Computed values

| crystal | symmetry | method | remark | result |
|---|---|---|---|---|
| Cr₂Mo₂FeCoB₄ | P2/m | SevenNet-l3i5 (machine-learned potential) | - | shear modulus (Hill average) 118.9 GPa; Young's modulus (Hill average) 312.2 GPa; highest zone-centre vibration of the computed cell 697.4 cm⁻¹; energy of mixing from Mo4FeCoB4 and Cr4FeCoB4 in the P4/m structure 28.29 meV/atom; Poisson's ratio (Hill average) 0.313; longitudinal speed of sound in a polycrystal 7.482 km/s |
| HfZrCl8 | P2 | PET-MAD-S 1.6+D3(BJ) (machine-learned potential) | - | shear modulus (Hill average) 7.92 GPa; Young's modulus (Hill average) 19.58 GPa; highest zone-centre vibration of the computed cell 395.6 cm⁻¹; energy of mixing from HfCl4 and ZrCl4 in the P2/c structure -0.408 meV/atom; Poisson's ratio (Hill average) 0.236 |
| magnesium metagermanate | R32 | rigid-ion Morse (force field) | - | shear modulus (Hill average) 96.63 GPa; Young's modulus (Hill average) 249.2 GPa; elastic constant C11 326.7 GPa; elastic constant C12 139.2 GPa; elastic constant C13 110.9 GPa; elastic constant C33 401.6 GPa |
| CsKTl₂O₂ | P1̄ | MACE-MPA-0 (machine-learned potential) | - | shear modulus (Hill average) 9.22 GPa; Young's modulus (Hill average) 23.63 GPa; highest zone-centre vibration of the computed cell 319.7 cm⁻¹; energy of mixing from KTlO and CsTlO in the C2/m structure 14.35 meV/atom; Poisson's ratio (Hill average) 0.282; longitudinal speed of sound in a polycrystal 2.204 km/s |
| CrMnAs₂ | Pmc2₁ | SevenNet-l3i5 (machine-learned potential) | - | shear modulus (Hill average) 53.62 GPa; Young's modulus (Hill average) 136.1 GPa |
| Sr₂CaMgC₄O₁₂ | Pm | DFT-PBE | - | shear modulus (Hill average) 26.69 GPa; Young's modulus (Hill average) 70.85 GPa; highest zone-centre vibration of the computed cell 1550 cm⁻¹; energy of mixing from SrCaC2O6 and SrMgC2O6 in the Pmc21 structure -6.437 meV/atom; Poisson's ratio (Hill average) 0.328; longitudinal speed of sound in a polycrystal 5.634 km/s |
| La₃Al₂GaO₉ | P3̄m1 | SevenNet-l3i5 (machine-learned potential) | - | shear modulus (Hill average) 106.6 GPa; Young's modulus (Hill average) 269.1 GPa; highest zone-centre vibration of the computed cell 750.4 cm⁻¹; energy of mixing from LaAlO3 and LaGaO3 in the Pm-3m structure 0.606 meV/atom; Poisson's ratio (Hill average) 0.262; longitudinal speed of sound in a polycrystal 7.042 km/s |
| Mg₂SnGeO₆ | R3 | DFT-PBE | - | shear modulus (Hill average) 85.10 GPa; Young's modulus (Hill average) 215.9 GPa; highest zone-centre vibration of the computed cell 635.2 cm⁻¹; energy of mixing from MgGeO3 and MgSnO3 in the R32 structure 0.021 meV/atom; Poisson's ratio (Hill average) 0.268; longitudinal speed of sound in a polycrystal 7.208 km/s |
| PbSiGe₂ | Pmn2₁ | PET-OMAD-S (machine-learned potential) | - | shear modulus (Hill average) 26.78 GPa; Young's modulus (Hill average) 68.96 GPa |
| CaCoNiAs₂ | I4̄m2 | PET-OMat-S (machine-learned potential) | - | shear modulus (Hill average) 40.91 GPa; Young's modulus (Hill average) 105.4 GPa; elastic constant C11 172.4 GPa; elastic constant C12 37.10 GPa; elastic constant C13 56.53 GPa; elastic constant C33 109.6 GPa |
| MnZnF₂Cl₂ | Cmmm | DFT-PBEsol | - | shear modulus (Hill average) 26.15 GPa; Young's modulus (Hill average) 70.43 GPa; largest spin moment on one atom 4.040 μB |
| PdNiGe2 | P21/m | PET-OMat-S (machine-learned potential) | - | shear modulus (Hill average) 44.71 GPa; Young's modulus (Hill average) 119.7 GPa |
| ScInAl₂O₆ | R3 | DFT-PBEsol | - | shear modulus (Hill average) 101.5 GPa; Young's modulus (Hill average) 257.6 GPa; highest zone-centre vibration of the computed cell 686.3 cm⁻¹; energy of mixing from ScAlO3 and InAlO3 in the R3c structure 4.604 meV/atom; Poisson's ratio (Hill average) 0.269; longitudinal speed of sound in a polycrystal 7.895 km/s |
| ZnCd₃O₄ | P4̄3m | DFT-PBEsol | doubtful | shear modulus (Hill average) 19.66 GPa; Young's modulus (Hill average) 55.79 GPa; Poisson's ratio (Hill average) 0.419; longitudinal speed of sound in a polycrystal 4.677 km/s; transverse speed of sound in a polycrystal 1.748 km/s; elastic Debye temperature 239.2 K |
| Ir₃PtAg₄ | P6̄m2 | PET-OMat-S (machine-learned potential) | - | shear modulus (Hill average) 60.99 GPa; Young's modulus (Hill average) 164.7 GPa; elastic constant C11 338.5 GPa; elastic constant C12 153.3 GPa; elastic constant C13 105.5 GPa; elastic constant C33 266.3 GPa |
| In₂Ga₂AlAs₅ | Cm | SevenNet-l3i5 (machine-learned potential) | - | shear modulus (Hill average) 26.75 GPa; Young's modulus (Hill average) 68.99 GPa; highest zone-centre vibration of the computed cell 331.0 cm⁻¹ |
| LaLu₃N₄ | Pm3̄m | DFT (LDA) | doubtful | shear modulus (Hill average) 109.7 GPa; Young's modulus (Hill average) 273.1 GPa; Poisson's ratio (Hill average) 0.245; longitudinal speed of sound in a polycrystal 5.523 km/s; transverse speed of sound in a polycrystal 3.211 km/s; elastic Debye temperature 439.6 K |
| Ge₃Si₃N₈ | P31c | SevenNet-l3i5 (machine-learned potential) | - | shear modulus (Hill average) 101.9 GPa; Young's modulus (Hill average) 257.6 GPa; elastic constant C11 316.1 GPa; elastic constant C12 121.1 GPa; elastic constant C13 102.3 GPa; elastic constant C33 353.9 GPa |
| Hf₄CP₄ | I4/mmm | PET-OMat-S+D3(BJ) (machine-learned potential) | doubtful: the cell is unstable against strain in DFT | shear modulus (Hill average) 14.29 GPa; Young's modulus (Hill average) 40.82 GPa; elastic constant C11 157.7 GPa; elastic constant C12 93.87 GPa; elastic constant C13 70.49 GPa; elastic constant C33 103.2 GPa |
| Sn₃S₄Se₂ | P3̄m1 | MACE-MPA-0+D3(BJ) (machine-learned potential) | - | shear modulus (Hill average) 21.54 GPa; Young's modulus (Hill average) 53.81 GPa; elastic constant C11 118.9 GPa; elastic constant C12 40.17 GPa; elastic constant C13 10.51 GPa; elastic constant C33 33.59 GPa |
| indium nitride | F4̄3m | DFT-PBEsol | - | shear modulus (Hill average) 52.56 GPa; Young's modulus (Hill average) 139.6 GPa; elastic constant C11 172.8 GPa; elastic constant C12 116.8 GPa; elastic constant C44 80.01 GPa; Poisson's ratio (Hill average) 0.328 |
| Ba2ZrSnO6 | Fm-3m | optB88-vdW | doubtful | shear modulus (Hill average) 94.89 GPa; Young's modulus (Hill average) 235.9 GPa; Poisson's ratio (Hill average) 0.243; longitudinal speed of sound in a polycrystal 6.541 km/s; transverse speed of sound in a polycrystal 3.812 km/s; elastic Debye temperature 513.2 K |
| Mo2WO9 | Cmmm | SevenNet-l3i5 (machine-learned potential) | - | shear modulus (Hill average) 93.80 GPa; Young's modulus (Hill average) 232.5 GPa; highest zone-centre vibration of the computed cell 953.1 cm⁻¹ |
| Ti₃Ta₃Ru₄Cu₂ | P3̄m1 | PET-OMAD-S (machine-learned potential) | - | shear modulus (Hill average) 42.54 GPa; Young's modulus (Hill average) 119.3 GPa; elastic constant C11 296.7 GPa; elastic constant C12 163.0 GPa; elastic constant C13 151.6 GPa; elastic constant C33 313.2 GPa |
| Au₄O₃S₃ | C2 | DFT (LDA) | - | shear modulus (Hill average) 28.44 GPa; Young's modulus (Hill average) 76.43 GPa; Poisson's ratio (Hill average) 0.344; longitudinal speed of sound in a polycrystal 3.541 km/s; transverse speed of sound in a polycrystal 1.727 km/s |
| Al₆AsP₂Sb₃ | P31m | DFT-PBE | - | shear modulus (Hill average) 33.93 GPa; Young's modulus (Hill average) 85.53 GPa; highest zone-centre vibration of the computed cell 395.6 cm⁻¹; energy of mixing from Al2AsSb and Al2PSb in the P3m1 structure -1.086 meV/atom |
| HgZnSeTe | R3m | PET-MAD-S 1.6+D3(BJ) (machine-learned potential) | - | shear modulus (Hill average) 17.29 GPa; Young's modulus (Hill average) 46.28 GPa; elastic constant C11 69.21 GPa; elastic constant C12 31.68 GPa; elastic constant C13 35.29 GPa; elastic constant C33 92.50 GPa |
| SrZrIn₆ | P4/mmm | MACE-MPA-0 (machine-learned potential) | - | shear modulus (Hill average) 25.98 GPa; Young's modulus (Hill average) 66.92 GPa; elastic constant C11 79.84 GPa; elastic constant C12 42.23 GPa; elastic constant C13 37.87 GPa; elastic constant C33 78.30 GPa |
| Fe₂Co₃Ni₃ | P4̄m2 | EAM (force field) | - | shear modulus (Hill average) 60.31 GPa; Young's modulus (Hill average) 160.7 GPa; elastic constant C11 193.2 GPa; elastic constant C12 143.6 GPa; elastic constant C13 143.1 GPa; elastic constant C33 193.0 GPa |
| Cd4S2TeSe | Pm | DFT-PBEsol | - | shear modulus (Hill average) 15.93 GPa; Young's modulus (Hill average) 43.43 GPa; highest zone-centre vibration of the computed cell 273.1 cm⁻¹; energy of mixing from Cd2SSe and Cd2STe in the Pmn21 structure 4.013 meV/atom; Poisson's ratio (Hill average) 0.363; longitudinal speed of sound in a polycrystal 3.711 km/s |
| In₂AlN₃ | Cmc2₁ | PET-OMat-S (machine-learned potential) | - | shear modulus (Hill average) 69.36 GPa; Young's modulus (Hill average) 178.3 GPa |
| Cs₃Mg₃Br₇Cl₂ | C2/m | SevenNet-0 (machine-learned potential) | - | shear modulus (Hill average) 7.17 GPa; Young's modulus (Hill average) 18.72 GPa; highest zone-centre vibration of the computed cell 290.7 cm⁻¹; energy of mixing from CsMgCl3 and CsMgBr3 in the R-3m structure -0.748 meV/atom; Poisson's ratio (Hill average) 0.305; longitudinal speed of sound in a polycrystal 2.634 km/s |